Hg4STe3 (Pmm2) by PBEsol => length of lattice vector a 4.503 Å, cell length b 9.029 Å, lattice parameter c 6.320 Å
orthorhombic ordered Mg₀.₅Zn₀.₅O (Pmma), manganese replacing zinc (Mn_Zn), 1 in 8 by PBE+D3(BJ) => length of lattice vector a 4.317 Å, cell length b 3.500 Å, lattice parameter c 6.022 Å, avg. dopant–NN distance (5 neighbors) 2.101 Å, ΔV_atom/V_atom 0.611 %
chalcopyrite AgGaS₂ by r²SCAN => length of lattice vector a 5.757 Å, lattice parameter c 10.39 Å [experiment: a = 5.755 Å]
Ga1 In1 S1 Se1, arsenic replacing selenium (As_Se) in a sheet, 1 in 9 by PBE => length of lattice vector a 3.825 Å, height difference Δz between the highest and lowest atoms 5.318 Å, avg. dopant–NN distance (3 neighbors) 2.645 Å, areal strain based on area per atom -1.214 %
tetragonal WSi₂, indium replacing silicon (In_Si), 1 in 18 by PBE => length of lattice vector a 3.248 Å, lattice parameter c 7.964 Å, avg. dopant–NN distance (10 neighbors) 2.718 Å, ΔV_atom/V_atom 2.531 %
hexagonal Se1 Te1 W1 (P-6m2), bismuth replacing tungsten (Bi_W) (next to 6 Te), under -0.5% of biaxial strain in the (0001) plane, 1 in 8 by rev-vdW-DF2 => length of lattice vector a 3.398 Å, lattice parameter c 14.42 Å, avg. dopant–NN distance (6 neighbors) 3.063 Å, ΔV_atom/V_atom 5.668 %
monoclinic Cu2 In2 S1 Se3 (C2) by PBE => length of lattice vector a 13.00 Å, cell length b 5.784 Å, lattice parameter c 5.789 Å, lattice angle β of the conventional cell 116.4 °
orthorhombic MgSiN₂, zinc replacing magnesium (Zn_Mg), 1 in 8 by PBE => length of lattice vector a 5.305 Å, cell length b 6.469 Å, lattice parameter c 5.034 Å, avg. dopant–NN distance (4 neighbors) 2.088 Å, ΔV_atom/V_atom -0.316 %
Sb2Se2Te (R-3m) by PBE+D3(BJ) => length of lattice vector a 4.112 Å, lattice parameter c 28.54 Å, calculated density 6.308 g/cm3, average nearest-neighbor distance 2.880 Å, average interlayer spacing 9.512 Å [experiment: a = 4.115 Å (tetradymite type)]
C15 RbBi₂ by r²SCAN => length of lattice vector a 9.625 Å [experiment: a = 9.601 Å (C15 Cu2Mg type)]
rhombohedral ordered Sc₀.₆Al₀.₄N (R-3m) by PBE => length of lattice vector a 3.085 Å, lattice parameter c 37.45 Å
trigonal S2 Sn1 Te2 W1 (P3m1) by rVV10 => length of lattice vector a 3.473 Å, lattice parameter c 14.98 Å, calculated density 6.596 g/cm3, average nearest-neighbor distance 2.720 Å, average distance between Te and its 3 nearest neighbours 3.128 Å
trigonal C1 N1 Ti1 W1 (P3m1), zirconium replacing titanium (Zr_Ti), 25% Zr by PBEsol => length of lattice vector a 2.912 Å, lattice parameter c 5.619 Å, avg. dopant–NN distance (6 neighbors) 2.259 Å, ΔV_atom/V_atom 2.857 %
orthorhombic Hf2 N4 Ti1 Zr1 (Pmmm), carbon replacing nitrogen (C_N) (next to 4 Hf and 2 Ti), 6.25% C by PBEsol => length of lattice vector a 3.149 Å, cell length b 4.457 Å, lattice parameter c 6.299 Å, avg. dopant–NN distance (6 neighbors) 2.188 Å, ΔV_atom/V_atom 0.504 %
monoclinic C1 Ge3 Si2 (Cm) by PBEsol => length of lattice vector a 12.18 Å, cell length b 3.612 Å, lattice parameter c 5.210 Å
rhombohedral ordered Sn₀.₅Ge₀.₂₅Si₀.₂₅ (R-3m), gallium replacing germanium (Ga_Ge), 12.5% Ga by PBEsol => length of lattice vector a 4.249 Å, lattice parameter c 42.43 Å, avg. dopant–NN distance (4 neighbors) 2.573 Å, ΔV_atom/V_atom -0.369 %
In3GaSe4 (Pm) by PBE+D3(BJ) => length of lattice vector a 6.883 Å, cell length b 3.965 Å, lattice parameter c 8.521 Å, calculated density 5.412 g/cm3, average nearest-neighbor distance 2.587 Å, lattice angle β of the conventional cell 105.6 °
rhombohedral ordered Cd₀.₅Zn₀.₅O (R3m) by PBEsol => length of lattice vector a 3.354 Å, lattice parameter c 16.96 Å, calculated density 6.322 g/cm3, average nearest-neighbor distance 2.013 Å, shortest interatomic distance d_min 1.935 Å
N-melilite La₂Si₃N₄O₃ by PBEsol => length of lattice vector a 7.771 Å, lattice parameter c 5.103 Å, calculated density 5.023 g/cm3, average nearest-neighbor distance 1.818 Å, shortest interatomic distance d_min 1.653 Å [experiment: a = 7.89, c = 5.11 Å]
triclinic Ge5 Si9 (P1) by PBE => length of lattice vector a 3.945 Å, cell length b 6.821 Å, lattice parameter c 11.81 Å
tetragonal perovskite SrHfO₃, barium replacing strontium (Ba_Sr), 1 in 8 by PBE => length of lattice vector a 5.809 Å, lattice parameter c 8.359 Å, avg. dopant–NN distance (8 neighbors) 2.844 Å, ΔV_atom/V_atom 0.810 %
Zr6Co4GeSi5 (Cm), Sc substituting for Zr (site 6 of 6), 16.7% Sc by PBEsol => length of lattice vector a 9.857 Å, cell length b 3.846 Å, lattice parameter c 12.93 Å, avg. dopant–NN distance (15 neighbors) 3.050 Å, ΔV_atom/V_atom 0.033 %
tetragonal Ag1 In1 Se2 (P4/nmm) by PBEsol => length of lattice vector a 3.922 Å, lattice parameter c 11.38 Å
anatase HfO₂ (I4₁/amd) by PBE => length of lattice vector a 4.005 Å, lattice parameter c 10.58 Å